binary-encounter-Bethe (BEB) theory on Hartree-Fock orbitals with an ωB97M-V threshold predicts that gaseous PMe2(iPr) (name: isopropyldimethylphosphine) (remark: this method missed its lab check) has a total electron ionization (EI) cross-section maximum of 17.6 Å². r2SCAN molecular dynamics gives one impact of a neutral 25 eV Ar atom on rearranged form of amorphous Al2O3 with F (incident along the normal, on a line that passes 1.32 Å from F 0.7 Å above the top and 1.45 Å from Al 0.5 Å below the top, slab at 0 K, depths below the host's highest atom, negative above it) (remark: one trajectory, not a mean; a learned potential made the glass) a lattice kinetic energy of the slab at time 37 fs of 7.49 eV, a lattice kinetic energy of the slab at time 42.1 fs of 9.94 eV, a lattice kinetic energy of the slab at time 72.7 fs of 7.79 eV, a lattice kinetic energy of the slab at time 108.1 fs of 8.32 eV, a lattice kinetic energy of the slab at time 122.8 fs of 9.03 eV and a lattice kinetic energy of the slab at time 153.3 fs of 9.93 eV. r²SCAN gives a Zn atom (bonded to 4 O; 2.73 Å from the defect) at interstitial H (charge -1; as H on metal; nearest metals Ga at 1.6 Å, In at 2.2 Å, Zn at 2.6 Å, Zn at 2.7 Å and Ga at 3.6 Å) in amorphous In-Ga-Zn-O (In:Ga:Zn = 1:1:2) (remark: not checked against measurements; a learned potential made the glass; usually not the lowest form at this charge; includes a lasting rearrangement of the glass; without the cell's charged background, about 0.2 eV higher per unit of positive charge; with the core hole its sign may differ) an initial-state Zn 1s core-level binding energy shift relative to the Zn average in the defect-free film of -0.35 eV and a Zn 1s BE shift (initial state only, same atom, defective minus pristine) of -0.15 eV. r2SCAN on r2SCAN+rVV10 geometries gives intact adsorbed (1,3-cyclohexadiene)(methylcyclopentadienyl)iridium on bare Cu(111) (coverage 0.67 per nm²) (remark: partly dissociated, with a bond stretched by over 18%) a work function (WF) of the surface with the adsorbed species of 3.77 eV. PBEsol on HSE06 geometries predicts that Al on Hf's site next to Ta on Hf's site in monoclinic HfO2 (P21/c) (charge -1, spin 1/2, about C1 symmetry, nucleus: Hf with 7 O at 2.03 to 2.25 Å, 3.38 Å from the atom with the most spin) (remark: hardly checked against measurements for such a metal; the isotropic part lacks core polarization) has an A_iso(¹⁷⁷Hf) of 24.7 MHz and a dipolar ¹⁷⁷Hf hyperfine coupling constant T (A∥ = a_iso + 2T) of -0.54 MHz. PBEsol ΔSCF on r2SCAN+rVV10 geometries predicts that an N atom (in C8H20N2Si; bonded to H, C and Si) of reacted SiH2(NHtBu)2 (split into C8H20N2Si (on Ir) and 2 × H (on Ir)) on clean Ir(111) surface (coverage 0.63 per nm²) (remark: not checked against measurements; other products may be lower) has a core-level N 1s binding-energy shift (relative to N bonded to H, C and Si in gaseous SiH2(NHtBu)2, after adding the adsorbate-free surface's work function) of -0.23 eV. ωB97X-D3(BJ) gives gaseous Al(dmap)Cl2 (dmap: 1-dimethylamino-2-propoxide) a dipole moment of 6.96 D. PBEsol with a finer k-mesh on r2SCAN+rVV10 geometries gives a wurtzite Al₀.₆₇Sc₀.₃₃N(0001) thin-film capacitor with its top and bottom Pt(111) electrodes shorted together (8 cation planes thick, ordered alloy with zigzag chains of the rarer cation, fcc Pt strained to fit the film, single domain, with 1/3 O added for each outermost cation at its top interface) (remark: not checked against measurements; an interface reacted) an energy asymmetry between the polar states, E(Pup) − E(P_down) of 0.04 J m-2.